We ran TM on an ultrathin sheet of Sb2SSeTe (C2/m, #12) (2L) and found that its EA is 4.6 eV.
When a neutral Pt vacancy (VPt) (site 2 of 4) in Ta<sub>2</sub>Pt<sub>9</sub>Al (P4/mmm) (pure-element reservoirs, 24-atom supercell) is calculated with r²SCAN, the defect formation energy is 1.7 eV.
We ran vdW-DF-cx on a neutral Ga vacancy (VGa) (next to 4 Au and 6 Cu) in Au<sub>3</sub>Cu<sub>7</sub>Ga<sub>4</sub> (P-1) (pure-element reservoirs, 28-atom supercell) (remark: doubtful: it includes the strain energy of another functional's geometry) and found that its defect formation energy is 1.4 eV.
When the (100) ScRhCuSi<sub>2</sub> surface (I-4m2) (5.7 Å thin film) is calculated with HSE06, the WF is 4.4 eV.
When the (100) surface of Cd5S3SeTe (Imm2) (8.5 Å film) is calculated with r²SCAN+SOC (remark: doubtful: it includes the strain energy of another functional's geometry), the E<sub>surf</sub> is 0.4 J/m2.
We ran OFR2 on ordered ZrMoSi<sub>0.5</sub>Ge<sub>0.5</sub> (P2<sub>1</sub>/m) (remark: doubtful: it includes the strain energy of another functional's geometry) and found that its formation energy is -0.7 eV/atom.
When the (010) surface of CaYIr2Ga (Imm2) (8.6 Å film) is calculated with r²SCAN+D3(BJ), the E<sub>surf</sub> is 1.8 J/m2.
When the (10-10) Sr<sub>2</sub>PtSn<sub>6</sub> surface (P-3m1) (11.6 Å thin film) is calculated with r²SCAN+SOC, the calculated band gap is 0.0 eV.
We ran MACE-MPA-0 (machine-learned potential) on ordered AlAs<sub>0.5</sub>Sb<sub>0.5</sub> (I-42d) and found that its G<sub>Hill</sub> is 29.17 GPa, its Young's modulus (Voigt–Reuss–Hill average) is 75.53 GPa, its elastic stiffness c11 is 85.75 GPa, its elastic stiffness c12 is 48.40 GPa, its elastic stiffness c13 is 49.08 GPa and its elastic stiffness c33 is 87.09 GPa.
When a neutral Al-on-Fe antisite defect (AlFe) in NbMnFeAl (F-43m) (pure-element reservoirs, 32-atom supercell) is calculated with PET-OMat-S (machine-learned potential), the defect formation energy is 0.4 eV.
When the (10-11) MgHfO<sub>3</sub> surface (R-3) (13.1 Å thin film) is calculated with HSEsol, the EA is 2.2 eV.
We ran PET-OMat-S (machine-learned potential) on a substitutional K impurity at the Sr site (KSr) in Sr<sub>2</sub>CaPt<sub>7</sub>Si<sub>2</sub> (C2/m) (on 1 of 6 sublattice sites) and found that its substitution energy E<sub>sub</sub> is 1.7 eV.
We ran SevenNet-l3i5 (machine-learned potential) on a substitutional Se impurity at the Te site (SeTe) in ordered ZnS<sub>0.75</sub>Te<sub>0.25</sub> (Amm2) (on 1 of 4 sublattice sites) and found that its substitution energy E<sub>sub</sub> is -0.9 eV.
We ran vdW-DF-C09 on the (10-11) Ir<sub>4</sub>Rh surface (R-3m) (9.3 Å thin film) (remark: doubtful: it includes the strain energy of another functional's geometry) and found that its E<sub>surf</sub> is 3.9 J/m2.
When a neutral Sb vacancy (VSb) (site 2 of 3) in ordered Ga<sub>0.75</sub>Al<sub>0.25</sub>As<sub>0.25</sub>Sb<sub>0.75</sub> (P1) (32-atom supercell) is calculated with HSE06, the calculated HOMO-LUMO gap is 0.000 eV.
We ran HSE06 on Zn substituting for Ga in GaAl3P3Sb (P3m1) (1 in 4) and found that its calculated HOMO-LUMO gap is 0.000 eV.
We ran PBEsol on a substitutional Ga impurity at the Cd site (GaCd) (site 1 of 3) in MgCd<sub>3</sub>Zn<sub>2</sub>O<sub>6</sub> (Cm) (on 1 of 6 sublattice sites) and found that its calculated largest energy gap near the Fermi level is 0.212 eV and its calculated HOMO-LUMO gap is 0.000 eV.
When ordered Hf<sub>0.5</sub>Ti<sub>0.5</sub>GeO<sub>4</sub> (Pm) is calculated with r²SCAN+rVV10, the calculated largest energy gap near the Fermi level is 2.335 eV and the calculated HOMO-LUMO gap is 2.335 eV.
When neutral O in an interstitial position (O<sub>i</sub>) in Sc<sub>3</sub>Pd<sub>2</sub>Ni (P4/mmm) (24-atom supercell) is calculated with r²SCAN+rVV10, the N(E) within ~0.4 eV of E<sub>F</sub> is 0.591 states/eV per atom.
We ran LDA on a neutral Ti-on-Ba antisite defect (TiBa) in Ba<sub>2</sub>TiRuO<sub>6</sub> (P4/mmm) (30-atom supercell) and found that its N(E) within ~0.4 eV of E<sub>F</sub> is 0.349 states/eV per atom, its spin polarization near E<sub>F</sub> is 3.57 %, its total spin moment per cell is 1.111 μB and its largest local magnetic moment (spin contribution) is 0.513 μB.
When Sc<sub>3</sub>Ag<sub>3</sub>TeSe<sub>5</sub> (P31m) is calculated with r²SCAN, the formation energy is -1.2 eV/atom.
When the (11-20) La<sub>2</sub>BiTe surface (R-3m) (4.6 Å thin film) is calculated with HSE06, the N(E) within ~0.2 eV of E<sub>F</sub> is 0.619 states/eV per atom.
We ran rVV10 on a substitutional Cd impurity at the vanadium site (Cd<sub>V</sub>) in TiVCl<sub>6</sub> (C2/m) (on 1 of 4 sublattice sites) and found that its substitution energy E<sub>sub</sub> is 1.1 eV.
When the (100) TiGeO<sub>4</sub> surface (C2/m) (9.3 Å thin film) is calculated with HSE12s, the EA is 3.6 eV.